Simulation summary

CoNi$_{15}$Cu$_4$ [Cmme, orthorhombic] by r2SCAN => volume 10.7 Å³/atom
GeNbSe [P4/nmm, tetragonal] by r²SCAN+rVV10 => volume 19.2 Å³/atom
HgZn$_{17}$PdTe$_{18}$ [Pmn2$_1$, orthorhombic] by r2SCAN => volume 28.4 Å³/atom
CaGeF$_6$ [R-3, rhombohedral] by r2SCAN => volume 14.3 Å³/atom
La$_5$Ga$_3$Ti$_3$O$_{18}$ [C2/m, monoclinic] by HSE06 => volume 12.1 Å³/atom
Sr$_{29}$Sm$_2$O$_{32}$ [I4/mmm, tetragonal] by r2SCAN => volume 17.3 Å³/atom
W3TeSe5 [R3m] by r²SCAN+rVV10 => volume 21.4 Å³/atom
Ca$_7$SnNb$_8$F$_{48}$ [Cm, monoclinic] by r²SCANh => volume 18.6 Å³/atom
Li$_2$Be$_8$C$_3$N$_2$ [R-3m, rhombohedral] by r2SCAN => volume 6.9 Å³/atom
LaBi5Sb2S12 [P21/m] by r²SCAN+rVV10 => volume 24.9 Å³/atom
CdSe$_2$ [Pbca, orthorhombic] by r²SCANh => volume 25.1 Å³/atom
Mg$_2$Zr$_3$Sn$_3$N [P6$_3$/mcm, hexagonal] by r2SCAN => volume 19.5 Å³/atom